DFT results

amorphous Al₂O₃ with 7.2 OH per 100 Å² of surface, reaction [C5H7O2]* + Mo(PhEt)2 → [C5H7O2]Mo(PhEt)* + PhEt (Mo(PhEt)2 = bis(ethylbenzene)molybdenum) at a full inhibitor layer of acetylacetone (enol) (bound by Hacac + OH* → C5H7O2* + H2O; 3.6 per nm²), less one molecule per cell,, A = 1.11 nm², P = 10 Pa by transition-state theory on rev-vdW-DF2//r2SCAN+rVV10 (remark: not checked against measurements; a lower path may exist; crowded by its periodic images; from a constrained structure, not a true saddle; one patch of a glass that a learned potential made; the slab has a lower form; with estimated vibrations) => Arrhenius activation energy of the reaction from the adsorbed state at 250 °C 2.99 eV, lg(k/s⁻¹) for the reaction starting from the adsorbed state, 250 °C -16.6
a-Si₃N₄ with 4.3 NH₂/nm² and 4.3 NH/nm², reaction N-H* + Ru(tmm)(CO)3 → N-Ru(CO)3(tmm·H)* (Ru(tmm)(CO)3 = tricarbonyl(trimethylenemethane)ruthenium) at a full inhibitor layer of hexafluoroacetylacetone (enol) (bound by Hhfac + NH2* → C5HO2F6* + NH3; 1.7 per nm²), less one molecule per cell,, A = 1.16 nm², P = 10 Pa by transition-state theory on HSE06-D3(BJ)//r2SCAN+rVV10 (remark: not checked against measurements; its edge-sharing tetrahedra may be unusually reactive; one patch of a glass that a learned potential made; the slab has a lower form; with estimated vibrations) => Arrhenius activation energy of the reaction from the adsorbed state at 250 °C 1.17 eV, lg(k/s⁻¹) for the reaction starting from the adsorbed state, 250 °C 1.7, lg(k_rev/s⁻¹), T = 250 °C 4.4, log10 of the forward rate per site in s⁻¹ at 250 °C, ignoring the reverse reaction -4.9
amorphous SiO₂ with 4.1 OH per 100 Å² of surface, reaction O-H* + CoCp2 → O-Co(C5H5)* + CpH (CoCp2 = bis(cyclopentadienyl)cobalt) at a full inhibitor layer of acetic acid (bound by AcOH + OH* → C2H3O2* + H2O; 3.4 per nm²), A = 1.45 nm², P = 10 Pa by transition-state theory on HSE06-D3(BJ)//r2SCAN+rVV10 (remark: not checked against measurements; an unconfirmed saddle; one patch of a glass that a learned potential made; the slab has a lower form; with estimated vibrations) => Arrhenius activation energy of the reaction from the adsorbed state at 250 °C 1.80 eV, lg(k/s⁻¹) for the reaction starting from the adsorbed state, 250 °C -6.5, lg(k_rev/s⁻¹), T = 250 °C 9.1, base-10 logarithm of the reactive sticking coefficient, 250 °C -17.6
bare Mo(110) slab, reaction MoO2Cl2 → MoO2Cl* + Cl* at a full inhibitor layer of C6H6 (bound by C6H6 → C6H5* + ½ H2; 2.6 per nm²), A = 1.54 nm², P = 10 Pa by transition-state theory on r2SCAN+rVV10 (remark: not checked against measurements; from a constrained structure, not a true saddle; the inhibitors move aside, over an unknown barrier; the rate leaves out the wait in a deeper state, so may be far too fast; the top may be a constrained point on the way into the layer; with estimated vibrations) => Arrhenius activation energy of the reaction from the adsorbed state at 400 °C 0.71 eV, log10 A (s⁻¹), reaction from the adsorbed state, 400 °C 13.6, lg(k/s⁻¹) for the reaction starting from the adsorbed state, 400 °C 8.2, lg(k_rev/s⁻¹), T = 400 °C -2.2, base-10 logarithm of the reactive sticking coefficient, 400 °C 0.0
bare Ru(0001) slab, reaction Mo(PhEt)2 → C16H19Mo* + H* (by C-H scission; Mo(PhEt)2 = bis(ethylbenzene)molybdenum), A = 1.01 nm², P = 10 Pa by transition-state theory on r2SCAN+rVV10 (remark: this method missed its lab check on sticking probabilities; crowded by its periodic images; the adsorbed molecule has a nearly broken bond) => Arrhenius activation energy of the reaction from the adsorbed state at 250 °C 0.31 eV, log10 A (s⁻¹), reaction from the adsorbed state, 250 °C 14.3, lg(k/s⁻¹) for the reaction starting from the adsorbed state, 250 °C 11.4
hydroxylated monoclinic ZrO2(-111), with 4.5 bridging OH per nm², reaction [C4H8O]H* + Ru(EtCp)2 → [C4H8O]Ru(EtCp)* + EtCpH (Ru(EtCp)2 = bis(ethylcyclopentadienyl)ruthenium) at a full inhibitor layer of butanal (bound by butanal + H* → C4H9O*; 3.0 per nm²), 1.33 nm² cell, gas at 10 Pa by transition-state theory on r2SCAN+rVV10 (remark: not checked against measurements; from a constrained structure, not a true saddle; with estimated vibrations) => Arrhenius activation energy of the reaction from the adsorbed state at 250 °C 1.98 eV, log10 A (s⁻¹), reaction from the adsorbed state, 250 °C 12.5, lg(k/s⁻¹) for the reaction starting from the adsorbed state, 250 °C -6.6, lg(k_rev/s⁻¹), T = 250 °C 9.5, base-10 logarithm of the reactive sticking coefficient, 250 °C -19.0
bare Cu(111) slab, reaction RuCp2 → C10H9Ru* + H* (by C-H scission; RuCp2 = bis(cyclopentadienyl)ruthenium), A = 0.88 nm², P = 10 Pa by transition-state theory on r2SCAN+rVV10 (remark: this method missed its lab check on sticking probabilities) => Arrhenius activation energy of the reaction from the adsorbed state at 250 °C 0.89 eV, log10 A (s⁻¹), reaction from the adsorbed state, 250 °C 12.3, lg(k/s⁻¹) for the reaction starting from the adsorbed state, 250 °C 3.7, lg(k_rev/s⁻¹), T = 250 °C 3.9, base-10 logarithm of the reactive sticking coefficient, 250 °C -5.3
amorphous HfO₂ with 6.7 OH per 100 Å² of surface, reaction O-H* + HfCl4 → O-HfCl3* + HCl at a full inhibitor layer of pyrrole (bound by pyrrole + OH* → C4H4N* + H2O; 3.3 per nm²), less one molecule per cell,, A = 1.19 nm², P = 10 Pa by transition-state theory on r2SCAN+rVV10 (remark: not checked against measurements; one patch of a glass that a learned potential made; with estimated vibrations) => Arrhenius activation energy of the reaction from the adsorbed state at 250 °C 1.44 eV, log10 A (s⁻¹), reaction from the adsorbed state, 250 °C 13.1, lg(k/s⁻¹) for the reaction starting from the adsorbed state, 250 °C -0.8, lg(k_rev/s⁻¹), T = 250 °C 10.7, base-10 logarithm of the reactive sticking coefficient, 250 °C 0.0
AlN(0001) with every outermost Al atom capped, 75% by NH₂ and 25% by NH₃, reaction N-H* + HfCl4 → N-HfCl3* + HCl, A = 1.00 nm², P = 10 Pa by transition-state theory on optB88-vdW//r2SCAN+rVV10 (remark: r2SCAN+rVV10 missed its lab check on sticking probabilities; the polar slab has an unscreened field) => Arrhenius activation energy of the reaction from the adsorbed state at 250 °C 0.84 eV, lg(k/s⁻¹) for the reaction starting from the adsorbed state, 250 °C 5.2, lg(k_rev/s⁻¹), T = 250 °C 5.6, base-10 logarithm of the reactive sticking coefficient, 250 °C -0.3
native copper oxide modeled as Cu₂O(100) with 5.6 bridging OH nm⁻², reaction O-H* + Mo(NtBu)2(NMe2)2 → O-Mo(NtBu)2(NMe2)* + HNMe2 (Mo(NtBu)2(NMe2)2 = bis(tert-butylimido)bis(dimethylamido)molybdenum), A = 1.43 nm², P = 10 Pa by transition-state theory on rev-vdW-DF2//r2SCAN+rVV10 (remark: this method missed its lab check on sticking probabilities) => Arrhenius activation energy of the reaction from the adsorbed state at 250 °C 0.33 eV, lg(k/s⁻¹) for the reaction starting from the adsorbed state, 250 °C 7.7, lg(k_rev/s⁻¹), T = 250 °C 5.1, base-10 logarithm of the reactive sticking coefficient, 250 °C -4.2
bare Co(0001), reaction [C2H3O2]* + HfCl4 → Cl* + [C2H3O2]HfCl3* at a full inhibitor layer of acetic acid (bound by AcOH → C2H3O2* + ½ H2; 6.8 per nm²), less one molecule per cell,, 1.47 nm² cell, gas at 10 Pa by transition-state theory on rev-vdW-DF2//r2SCAN+rVV10 (remark: not checked against measurements; from a constrained structure, not a true saddle; with estimated vibrations) => Arrhenius activation energy of the reaction from the adsorbed state at 250 °C 0.41 eV, lg(k/s⁻¹) for the reaction starting from the adsorbed state, 250 °C 9.2, lg(k_rev/s⁻¹), T = 250 °C 10.7, log10 of the forward rate per site in s⁻¹ at 250 °C, ignoring the reverse reaction 4.1
bare WC(0001), ending in W, reaction Hf(NMe2)4 → C8H23HfN4* + H* (by C-H scission; Hf(NMe2)4 = tetrakis(dimethylamido)hafnium), 0.88 nm² cell, gas at 10 Pa by transition-state theory on optB88-vdW//r2SCAN+rVV10 (remark: r2SCAN+rVV10 missed its lab check on sticking probabilities; crowded by its periodic images) => Arrhenius activation energy of the reaction from the adsorbed state at 250 °C 0.53 eV, lg(k/s⁻¹) for the reaction starting from the adsorbed state, 250 °C 8.3, lg(k_rev/s⁻¹), T = 250 °C -4.6, base-10 logarithm of the reactive sticking coefficient, 250 °C 0.0
Co native oxide surface model: wurtzite CoO(0001), 5.7 OH/nm², all bridging, reaction pyridine → C5H4N* + H* (by C-H scission), A = 1.40 nm², P = 10 Pa by transition-state theory on HSE06-D3(BJ)//r2SCAN+rVV10 (remark: r2SCAN+rVV10 missed its lab check on sticking probabilities; a lower path may exist; includes a rearrangement of the surface; other bonds change too) => Arrhenius activation energy of the reaction from the adsorbed state at 250 °C 1.00 eV, lg(k/s⁻¹) for the reaction starting from the adsorbed state, 250 °C 3.3, log10 of the forward rate per site in s⁻¹ at 250 °C, ignoring the reverse reaction -0.1
bare W(110) slab, reaction Ta(NMe2)5 → Ta(NMe2)4* + NMe2* (Ta(NMe2)5 = pentakis(dimethylamido)tantalum) at a full inhibitor layer of butanethiol (bound by BuSH → C4H9* + S* + ½ H2; 2.7 per nm²), A = 1.48 nm², P = 10 Pa by transition-state theory on rev-vdW-DF2//r2SCAN+rVV10 (remark: not checked against measurements; an unconfirmed saddle; the inhibitors move aside, over an unknown barrier; with estimated vibrations) => Arrhenius activation energy of the reaction from the adsorbed state at 250 °C 1.94 eV, lg(k/s⁻¹) for the reaction starting from the adsorbed state, 250 °C -9.1, log10 of the forward rate per site in s⁻¹ at 250 °C, ignoring the reverse reaction -17.9
bare Pt(111) slab, reaction MoCl5 → MoCl4* + Cl* at a full inhibitor layer of 3-hexyne (bound by hexyne → C6H9* + ½ H2; 3.0 per nm²), A = 1.67 nm², P = 10 Pa by transition-state theory on optB88-vdW//r2SCAN+rVV10 (remark: not checked against measurements; a surface atom is drawn up, over an unknown barrier; an unconfirmed saddle; each molecule is taken to wait as the bound ion; the adsorbed precursor is ionized, so this holds only at about one per cell; with estimated vibrations) => Arrhenius activation energy of the reaction from the adsorbed state at 400 °C 2.16 eV, lg(k/s⁻¹) for the reaction starting from the adsorbed state, 400 °C -4.3, log10 of the forward rate per site in s⁻¹ at 400 °C, ignoring the reverse reaction -5.7
amorphous Ta₂O₅ with 4.7 OH per 100 Å² of surface, reaction [C2H3O2]H* + HfCl4 → [C2H3O2]HfCl3* + HCl at a full inhibitor layer of acetic acid (bound by AcOH + OH* → C2H3O2* + H2O; 3.9 per nm²), A = 1.27 nm², P = 10 Pa by transition-state theory on rev-vdW-DF2//r2SCAN+rVV10 (remark: not checked against measurements; an unconfirmed saddle; one patch of a glass that a learned potential made; the slab has a lower form; with estimated vibrations) => Arrhenius activation energy of the reaction from the adsorbed state at 250 °C 1.26 eV, lg(k/s⁻¹) for the reaction starting from the adsorbed state, 250 °C 1.0, lg(k_rev/s⁻¹), T = 250 °C 9.6, base-10 logarithm of the reactive sticking coefficient, 250 °C -1.2